| Crystal | Symmetry | System | Method | Remark | Result |
|---|---|---|---|---|---|
| Sc2S3 | Fddd | - | r²SCAN | - | bulk modulus B0 62 GPa |
| Al5Mo7N14 | Cmcm | - | r²SCAN | - | modulus of rigidity 205 GPa; elastic modulus 497 GPa |
| Ac3AlTe6 | Cmc21 | - | r²SCAN | - | theoretical energy band gap 1.80 eV |
| YAgPd6O8 | Pm-3 | - | r²SCAN | - | energy cost of the most favourable interchange of two atoms of different species 0.81 eV |
| MgSi8As10 | C2/m | - | a learned potential, on slabs that it relaxed and DFT didn't | - | Wulff-averaged surface energy from slabs optimized by a machine learning interatomic potential without DFT relaxation 0.43 J m-2; fractional contribution of the dominant facet family to the Wulff surface area, using MLFF-relaxed rather than DFT-relaxed slabs 34 %; equilibrium morphology flatness from MLFF-optimised slabs without DFT re-optimisation 1.76; Wulff shape elongation (MLIP-relaxed slabs, no DFT relaxation) 2.38; equilibrium morphology sphericity (slabs optimised by ML potential, not by DFT) 0.74 |
| AgPt2Se4 | P2/m | - | r²SCAN | - | atomic volume 22.3 A^3/atom |
| CsAc3Sb2Te2 | R-3m | (0001)-oriented surface | r2SCAN+rVV10 | may be polar | surface energy per unit area 0.76 J m-2 |
| Ba7Ta6O21 | P6_3/mmc | - | r2SCAN+rVV10 | - | atomic volume 14.2 A^3/atom |
| IrTa7Nb7ReO40 | P1 | - | r2SCANh | - | atomic volume 17.7 A^3/atom |
| Pd2PtB | C222_1 | - | r²SCAN | - | theoretical energy band gap 0.00 eV |
| CaMgAsI | P3m1 | - | r2SCAN+rVV10 | - | atomic volume 29.5 A^3/atom |
| garnet-type Ca3Dy2Ge3O12 | - | - | r²SCAN | - | mass density 5.40 g/cm³; energy above the convex hull of competing phases -16 meV per atom |
| MgPdBr6 | P-31c | - | HSE | - | theoretical energy band gap 2.02 eV |
| Cu2HfI6 | P1 | (100)-oriented surface | r2SCAN+D4 | - | surface energy per unit area 0.08 J m-2 |
| La2Y5Hf6N15 | Cm | - | r²SCAN | - | bulk modulus B0 183 GPa |
| Cs2HfO2(O2) | Cmcm | - | r²SCAN | - | magnetic moment per atom 0.00 μ_B/atom |